{"formula": "tetragonal AgPd₅(110) slab", "sg": "P4/mmm", "case": "t_film = 11.7 Å", "xc": "optB88-vdW", "vacuum work function [eV]": 5.18}
{"formula": "Zr3Se4Te2", "case": "neutral Se vacancy (site 1 of 2) in a sheet, 27-atom cell", "xc": "DFT (r2SCAN)", "vacuum work function [eV]": 4.81}
{"formula": "hexagonal Ru₅W(101̄0) slab", "sg": "P6̄2m", "case": "t_film = 4.1 Å", "xc": "hybrid DFT (HSE06)", "vacuum work function [eV]": 4.36}
{"formula": "tetragonal NbTiO₄(110) slab", "sg": "I4₁md", "case": "t_film = 4.7 Å", "xc": "HISS", "remark": "doubtful: this k-mesh is coarse for a metal", "vacuum work function [eV]": 4.20}
{"formula": "TaNb2Al", "sg": "P4/mmm", "case": "(110) surface, 7.2 Å film", "xc": "DFT (r2SCAN)", "vacuum work function [eV]": 4.78}
{"formula": "Zr2PtSi2Ge", "case": "(100) film, about 8 Å thick (on the ordered crystal's own axes)", "xc": "DFT (r2SCAN)", "vacuum work function [eV]": 4.17}
{"formula": "tetragonal AlZnFe₂(100) slab", "sg": "I4̄m2", "case": "t_film = 7.2 Å", "xc": "DFT (r2SCAN)", "vacuum work function [eV]": 4.46}
{"formula": "Lu2Cu2In", "sg": "P4/mbm", "case": "(100) surface, 7.2 Å film", "xc": "hybrid DFT (HSE06)", "vacuum work function [eV]": 3.36}
{"formula": "β-PtO₂(100) slab", "case": "t_film = 13.4 Å", "xc": "DFT (r2SCAN)", "vacuum work function [eV]": 6.88}
{"formula": "monoclinic Ni₃PtSi₄(010) slab", "sg": "P2₁/m", "case": "t_film = 8.5 Å", "xc": "DFT-PBEsol", "vacuum work function [eV]": 4.77}
{"formula": "orthorhombic ZnSr(001) slab", "sg": "Pnma", "case": "t_film = 15.5 Å", "xc": "r2SCAN-L", "vacuum work function [eV]": 2.69}
{"formula": "Co6BSn2", "sg": "Fm-3m", "case": "(111) surface, 12.9 Å film", "xc": "DFT-PBEsol", "vacuum work function [eV]": 4.86}
{"formula": "ScTiCo2", "sg": "P4/mmm", "case": "(110) surface, 6.3 Å film", "xc": "rMS-RPBEl", "remark": "doubtful", "vacuum work function [eV]": 3.93}
{"formula": "cubic Ni₂ZrSc(110) slab", "sg": "Fm3̄m", "case": "t_film = 6.7 Å", "xc": "DFT (r2SCAN)", "vacuum work function [eV]": 3.52}
{"formula": "monoclinic Sc₄CN(010) slab", "sg": "C2/m", "case": "t_film = 9.7 Å", "xc": "DFT (r2SCAN)", "vacuum work function [eV]": 3.12}
{"formula": "orthorhombic CrMo₄W₄(110) slab", "sg": "Fmmm", "case": "t_film = 8.0 Å", "xc": "DFT (r2SCAN)", "vacuum work function [eV]": 4.09}